Simulation summary

## MnCdTe2 [R3m], ↑↓↑↓ spin stacking of (10-10) planes
PBE results
remark: doubtful: it includes the strain energy of another functional's geometry
ΔE vs. FM start: -48.72 meV per Mn atom